First-principles data

scheelite-type barium molybdate (I4_1/a, tetragonal) was studied in HSE06, on the structure from r2SCAN+U, of the electrons alone, at long wavelengths, where its refractive index in HSE06 equals 1.804 and its birefringence in HSE06 equals 0.008.
Mg2SeS (R-3m, rhombohedral) was studied in HSE06, on the structure from HSEsol, of the electrons alone, at long wavelengths, where its refractive index in HSE06 equals 2.330 and its birefringence in HSE06 equals 0.009.
Within HSE06, on the structure from r2SCAN, of the electrons alone, cubic gallium phosphide is found to have a refractive index in HSE06 of 2.980 and a birefringence in HSE06 of 0.000. In experiments on GaP (F-43m), the refractive index is 3.45 (at 560 nm).